{"compound": "indium gallium zinc oxide InGaZnO4", "space_group": "#10", "system": "Au_Ga defect, Ga and Zn ordered in rows, charge +1, spin 1/2, about Cs symmetry, nucleus: O with 2 Zn at 2.00 Å, 1 Ga at 2.10 Å and 1 Au at 2.24 Å, with the most spin", "method": "DFT-HSE06", "atomic p spin population ρ_p (PAW sphere) [electrons]": 0.466}
{"compound": "monoclinic HfO2", "space_group": "P21/c", "system": "Au on Hf's site, charge +2, spin 1/2, about C1 symmetry, nucleus: O with 1 Au at 2.01 Å and 2 Hf at 2.16 to 2.22 Å, 2.64 Å from the atom with the most spin", "method": "DFT-HSE06", "atomic p spin population ρ_p (PAW sphere) [electrons]": 0.029}
{"compound": "β-Si3N4", "system": "Mn_Si defect, charge -2, spin 5/2, about Cs symmetry, nucleus: N with 2 Si at 1.64 Å and 1 Mn at 1.99 Å, 1.99 Å from the atom with the most spin", "method": "DFT-HSE06", "atomic p spin population ρ_p (PAW sphere) [electrons]": 0.017}
{"compound": "α-quartz SiO2", "system": "As_Si–Mg_Si center, charge 0, spin 1/2, about C1 symmetry, nucleus: O with 2 Si at 1.61 to 1.63 Å, 5.03 Å from the atom with the most spin", "method": "DFT-HSE06", "remark": "HSE06, which gave the structure, may spread the hole too far", "atomic p spin population ρ_p (PAW sphere) [electrons]": 0.021}
{"compound": "h-BN", "system": "Vac_B defect, at the measured lattice, charge -2, spin 1/2, about Cs symmetry, nucleus: N with 3 B at 1.44 to 1.49 Å, 2.47 Å from the atom with the most spin, mean of 2 alike", "method": "DFT-HSE06", "atomic p spin population ρ_p (PAW sphere) [electrons]": 0.015}
{"compound": "monoclinic ZrO2", "system": "As_O defect, charge +2, spin 1/2, on the O site with 3 Zr at a mean 2.09 Å, about C1 symmetry, nucleus: O with 4 Zr at 2.05 to 2.34 Å, 2.57 Å from the atom with the most spin", "method": "DFT-HSE06", "remark": "this charge is never the stable one", "atomic p spin population ρ_p (PAW sphere) [electrons]": 0.016}
{"compound": "rutile TiO2", "system": "Al_Ti–Vac_O center, charge +2, spin 1/2, about C1 symmetry, nucleus: O with 1 Al at 1.92 Å and 2 Ti at 2.18 to 2.20 Å, with the most spin", "method": "DFT-HSE06", "atomic p spin population ρ_p (PAW sphere) [electrons]": 0.709}
{"compound": "4H-SiC", "system": "O_C–Vac_C center, 4H polytype, charge -1, spin 1/2, on the hexagonal site of C and the quasi-cubic site of C, about Cs symmetry, nucleus: O with 3 Si at 1.81 to 1.85 Å, part of the defect, 2.83 Å from the atom with the most spin", "method": "DFT-HSE06", "atomic p spin population ρ_p (PAW sphere) [electrons]": 0.006}
{"compound": "beta-Ga2O3", "system": "O_i defect, charge -1, spin 1/2, about Ci symmetry, nucleus: O with 3 Ga at 1.81 to 1.95 Å, 4.59 Å from the atom with the most spin, mean of 2 alike", "method": "DFT-HSE06", "remark": "this charge is never the stable one", "atomic p spin population ρ_p (PAW sphere) [electrons]": 0.007}
{"compound": "hafnium zirconium oxide HfZrO4", "space_group": "#7", "system": "O_i defect, polar orthorhombic phase, Hf and Zr in alternate (001) planes, charge -1, spin 1/2, about C1 symmetry, nucleus: O with 2 Hf at 2.06 to 2.15 Å and 1 Zr at 2.09 Å, 2.51 Å from the atom with the most spin", "method": "DFT-HSE06", "remark": "this charge is never the stable one", "atomic p spin population ρ_p (PAW sphere) [electrons]": 0.021}
{"compound": "quartz-type GeO2", "system": "Vac_O–H_i center, charge 0, spin 1/2, about C1 symmetry, nucleus: O with 1 H at 0.98 Å and 2 Ge at 1.80 to 2.17 Å, 3.75 Å from the atom with the most spin", "method": "DFT-HSE06", "remark": "this charge is never the stable one", "atomic p spin population ρ_p (PAW sphere) [electrons]": 0.011}
{"compound": "wurtzite ZnO", "space_group": "#186", "system": "Cu_Zn defect, charge 0, spin 1/2, about Cs symmetry, nucleus: O with 3 Zn at 1.96 to 1.97 Å and 1 Cu at 2.01 Å, 2.01 Å from the atom with the most spin", "method": "DFT-HSE06", "remark": "its structure isn't quite that of the measured centre", "atomic p spin population ρ_p (PAW sphere) [electrons]": 0.017}
{"compound": "N2 O1 Si2", "space_group": "#36", "system": "B_Si–Vac_N center, charge -1, spin 1/2, about C1 symmetry, nucleus: N with 3 Si at 1.71 to 1.83 Å, 3.2 Å from the atom with the most spin", "method": "DFT-HSE06", "remark": "this charge is never the stable one", "atomic p spin population ρ_p (PAW sphere) [electrons]": 0.019}
{"compound": "wurtzite GaN", "space_group": "#186", "system": "Si_Ga–Vac_Ga center, charge +1, spin 3/2, about C1 symmetry, nucleus: N with 3 Ga at 1.93 to 1.94 Å, with the most spin", "method": "DFT-HSE06", "remark": "a state with opposed spins is lower; the ground state is unsure", "atomic p spin population ρ_p (PAW sphere) [electrons]": 0.549}
{"compound": "alpha-Al2O3", "space_group": "#167", "system": "C_O defect, charge +3, spin 1/2, about C1 symmetry, nucleus: O with 1 C at 1.43 Å and 3 Al at 1.95 to 2.07 Å, 1.43 Å from the atom with the most spin", "method": "DFT-HSE06", "atomic p spin population ρ_p (PAW sphere) [electrons]": 0.045}
{"compound": "wurtzite AlN", "system": "Al_N defect, charge -1, spin 1/2, about Cs symmetry, nucleus: N with 4 Al at 1.84 to 1.90 Å, 3.21 Å from the atom with the most spin, mean of 2 alike", "method": "DFT-HSE06", "atomic p spin population ρ_p (PAW sphere) [electrons]": 0.007}